When MnSb₂Sr [P4/nmm, No. 129] is calculated with r²SCAN+rVV10, the magnetization M is 0.0 μB/atom.

We ran DFT (r2SCAN) on NiPt₄Rh₃ [I4/mmm, No. 139] and found that its magnetization M is 0.6 μB/atom.

We ran DFT (r2SCAN) on Ca₃Ga [P4₂/n, No. 86] and found that its magnetization M is 0.2 μB/atom.

When AgAl₂Cr [P4/mmm, No. 123] is calculated with DFT (r2SCAN), the magnetization M is 0.0 μB/atom.